Calculated properties

Task: estimate the LC-ωPBE-D3(BJ)/SMD//B3LYP-D4 result for the aqueous cleavage of the Al-O bond of Al(OH)2(H2O)-OAl(OH)2(H2O) (a cluster model of Al2O3) by acid hydrolysis with H3O⁺ (3 further explicit waters, etchant at 1 mol/L, hydrolysis) (remark: this method missed its lab check; includes the metal's uptake of water; the metal may hold too few waters; forms with a further bridge, which can be much lower, were left out).
Answer: free energy of the product complex with respect to the isolated reactants at 25 °C -23.8 kJ mol⁻¹

Task: estimate the LC-ωPBE-D3(BJ)/SMD//B3LYP-D4 result for the Si–O bond-breaking reaction with two HF in aqueous etching of SiO2, modeled by the Si(OH)3-OSi(OH)3 cluster (explicit solvation by 3 extra waters, 1 molar etchant in preassociated form, associative channel) (remark: this method missed its lab check).
Answer: free energy of the product complex with respect to the isolated reactants at 25 °C 15.0 kJ mol⁻¹

Task: estimate the r2SCAN-D4/SMD//B3LYP-D4 result for the aqueous cleavage of the Ge-O bond of GeH2(GeH3)-OH (a cluster model of germanium) by F⁻ (associative attack at 1 molar etchant, with 3 more water molecules included explicitly) (remark: this method missed its lab check).
Answer: free energy of the product complex with respect to the isolated reactants at 25 °C 78.5 kJ mol⁻¹

Task: estimate the PBE0-D3(BJ)/SMD//B3LYP-D4 result for Si–N bond cleavage by F⁻ in the silicon nitride cluster model Si(NH2)3-NH2 in aqueous solution (associative attack at 1 molar etchant, with 2 more water molecules included explicitly) (remark: this method missed its lab check).
Answer: free energy of the product complex with respect to the isolated reactants at 25 °C 2.9 kJ mol⁻¹

Q: What does DLPNO-CCSD(T)/CBS//B3LYP-D4 plus ωB97M-V/SMD solvation give for Si–N bond cleavage by aqueous HF2⁻ in the silicon nitride cluster model SiF3-NHSiH3 (associative attack at 1 molar etchant, with 2 more water molecules included explicitly) (remark: this method missed its lab check)?
A: The free energy of the product complex with respect to the isolated reactants at 25 °C is -63.7 kJ mol⁻¹.

Q: What does r2SCAN-D4/SMD//B3LYP-D4 give for Si-C bond cleavage of the SiF3-CH2NH2 cluster by molecular HF in aqueous solution (pristine or plasma-exposed low-k film model) (associative attack at 1 molar etchant, with 3 more water molecules included explicitly) (remark: this method missed its lab check)?
A: The free energy of the product complex with respect to the isolated reactants at 25 °C is -179.9 kJ mol⁻¹.

Q: What does ωB97M-V/SMD//B3LYP-D4 give for the reaction in which HF, acting with the H3O⁺ cation, splits the In–O bond of In(OH)2(H2O)–OSi(OH)3 (a cluster model of indium silicate) in water (3 extra explicit H2O, [preassociated etchant] = 1 M, via initial coordination of the entering group to the metal) (remark: this method missed its lab check; includes the metal's uptake of water; the metal may hold too few waters; forms with a further bridge, which can be much lower, were left out)?
A: The free energy of the product complex with respect to the isolated reactants at 25 °C is -100.2 kJ mol⁻¹.

Task: estimate the ωB97M-V/SMD//B3LYP-D4 result for the Ge-Ge bond-breaking attack of HF2⁻(aq) on the GeH2(GeH3)-GeH3 cluster model of germanium (adduct-free direct pathway, 1 M etchant, 4 added explicit waters) (remark: this method missed its lab check; a structure keeps a stray imaginary mode).
Answer: free energy of the product complex with respect to the isolated reactants at 25 °C 26.0 kJ mol⁻¹

Task: estimate the ωB97M-V/SMD//B3LYP-D4 result for the cleavage of the Si–Si bond in the Si cluster model Si(SiH3)3-SiH3 by aqueous NH2O⁻ (associative attack at 1 molar etchant, with 3 more water molecules included explicitly) (remark: this method missed its lab check).
Answer: free energy of the product complex with respect to the isolated reactants at 25 °C -41.4 kJ mol⁻¹

Task: estimate the ωB97M-V/SMD//B3LYP-D4 result for Ge–O bond cleavage in Ge(OGeH3)2(OH)-OGeH3 (a cluster model of GeO2) by F⁻ in aqueous solution (associative attack at 1 molar etchant, with 3 more water molecules included explicitly) (remark: this method missed its lab check).
Answer: free energy of the product complex with respect to the isolated reactants at 25 °C 20.1 kJ mol⁻¹

Q: What does ωB97M-V/C-PCM//B3LYP-D4 give for the Ge-Ge bond-breaking step in germanium etching by aqueous F⁻ (cluster model Ge(GeH3)(OH)2-GeH3) (associative attack at 1 molar etchant, with 6 more water molecules included explicitly) (remark: this method missed its lab check)?
A: The free energy of the product complex with respect to the isolated reactants at 25 °C is 32.2 kJ mol⁻¹.

Task: estimate the ωB97M-V/SMD//B3LYP-D4 result for Al–O bond cleavage in Al(OH)F(H2O)-OAl(OH)2(H2O) (a cluster model of Al2O3) by H2O2 in aqueous solution with the reagent's O–O bond left intact (3 additional explicit waters, etchant concentration 1 mol/L, via initial coordination of the entering group to the metal) (remark: this method missed its lab check; includes the metal's uptake of water; the metal may hold too few waters; forms with a further bridge, which can be much lower, were left out).
Answer: free energy of the product complex with respect to the isolated reactants at 25 °C -1.0 kJ mol⁻¹